DFT results

Calculations on MgRh7 (Fm-3m) with r²SCAN yield a formation energy of -0.1 eV/atom.

Calculations on Sc2Sn3 (P-1) with r²SCAN yield an energy of the cheapest swap of two unlike atoms of 0.87 eV.

With r²SCAN, we obtain for Ti2Co3Sn(10-13) (P-3m1) a surface energy of 2.2 J/m2.

Calculations on Sc4GeN3 (P6_3/mmc) with r²SCAN yield a formation energy of -1.8 eV/atom.

Calculations on Ni5GeO4(BO3)2 (Pnma) with r2SCAN+U yield a formation energy of -1.8 eV/atom.

Calculations on cubic ZrOS with r²SCAN yield a bulk modulus of 143 GPa.

With r2SCAN, against HSE06's band edges, we obtain for the H_i defect in LaNb7O12 (P2_1/c) a formation energy of interstitial H⁺ at the valence-band top of -0.51 eV.

Calculations on LiNi3Si (Cmcm) with r²SCAN yield a bulk modulus of 177 GPa.

With r2SCAN+rVV10, we obtain for Mg3In2Se6(11-20) (R3) a surface energy of 0.5 J/m2.

Calculations on Cu2AlBO4 (I-4) with r²SCAN yield a volume of 9 Å³/atom.

With r²SCAN, we obtain for BiAsSe3 (Pnma) an electronic permittivity by r2SCAN of 14.81.

Calculations on Sr3TeO6 (R-3) with r²SCAN yield a formation energy of -2.5 eV/atom.

Calculations on La4Pd3Sn (Pmm2) with r²SCAN yield a formation energy of -0.8 eV/atom.

With r²SCAN, we obtain for C11b NbSi2 (I4/mmm) (elements: metals) an energy of the cheapest swap of two unlike atoms of 2.98 eV.

Calculations on Pd2SeS (P-4m2) with r²SCAN yield a density of 6.62 g/cm³, an energy above competing phases of 35 meV/atom, a cohesive energy of 3.82 eV/atom and a states at Fermi level of 0.15 per eV per atom.

With r²SCAN, we obtain for Fe7Al3 (C2/m) a bulk modulus of 151 GPa.